We ran r2SCAN+rVV10 on ZnIn2SeS2 (P3m1) and found that its conduction-band effective mass is 0.16 mₑ.
When Cs2TlSbI6 (R-3) is calculated with HSE06, the calculated E_g (direct) is 1.53 eV.
We ran r2SCAN on NiCu2Zn intermetallic (P4/mmm) and found that its enthalpy of formation is -0.12 eV per atom.
When TiP2Se2S4 (Fdd2) (gap: HSE06, wavelength: 589, thickness: 500) is calculated with an independent-particle absorption spectrum (r2SCAN+rVV10, shifted to HSE06's gap), the calculated blueshift of the optical absorption onset from the electronic band gap is 0.01 eV, the n(589 nm) is 3.23 and the Δn(589 nm) is 0.766.
We ran r2SCAN on Al3BC (P63/mmc) and found that its volume per atom is 12.1 Å³/atom.
When CuSeCN (P63mc) is calculated with HSE06, the calculated E_g (direct) is 3.13 eV.
When TiWOs intermetallic (I4mm) is calculated with r2SCAN, the D_calc is 15.44 g/cm³, the formation energy ΔE_cp relative to the most competing phases is 257 meV/atom, the atomisation energy per atom is 7.20 eV per atom and the density of states at the Fermi level is 0.59 per eV per atom.
We ran HSE06 on NaBi(CO3)2 (Pmc21) and found that its enthalpy of formation is -1.51 eV per atom.
When the europium tin chloride Eu2SnCl6 (I4/mmm) is calculated with r2SCAN+rVV10 (remark: the magnetic order is undecided), the largest atomic magnetic moment is 6.88 μ_B, the saturation magnetization is 0.67 T, the unsigned degree of spin polarisation at E_F is 82 % and the lowest energy among non-FM spin configurations, referenced to FM is 0.0 meV per magnetic atom.
We ran r2SCAN on the praseodymium iridium boride PrIr2B2 (Fddd) and found that its enthalpy of formation is -0.83 eV per atom.
We ran r2SCAN on BaNdO(BO3) (Amm2) and found that its D_calc is 5.53 g/cm³ and its formation energy ΔE_cp relative to the most competing phases is 0 meV/atom.
We ran r2SCAN on Pb2SnI2Cl4 (R-3m) and found that its high-frequency relative permittivity is 4.92.
When Mg3SbN (Pm-3m) is calculated with r2SCAN+rVV10, the m_h* along the heaviest direction is 0.37 mₑ, the VB1–VB2 splitting at the VBM is 0.00 eV, the smallest splitting between the lowest and next conduction bands near the conduction band minimum is 1.57 eV, the minimum VB1–VB2 splitting over states near the VBM is 0.00 eV and the electron DOS effective mass m*_DOS (limited) is 0.50 mₑ.
We ran r2SCAN on the aluminum hafnium nitride AlHf4N3 (P63/mmc) and found that its net magnetization is 0.00 μB per atom.
We ran r2SCAN+rVV10 on SiCH2Br2 (Cc) and found that its maximum phonon frequency ω_max at the Gamma point (no NAC) is 3062 cm^-1, its dominant Raman peak position (120–400 cm⁻¹ window) is 345 cm^-1, its Raman efficiency of the most intense line between 120 and 400 cm⁻¹ is 157.8 10⁻⁹ per cm and steradian, its total Raman dS/dΩ (non-LO modes, 120–400 cm⁻¹) is 312.9 10⁻⁹ per cm and steradian and its peak area of the strongest Raman mode in the 120–400 cm⁻¹ region normalized to the area of the entire spectrum is 27 %.
When ScSeBr (Cmcm) is calculated with HSE06+D3, the calculated E_g is 2.25 eV.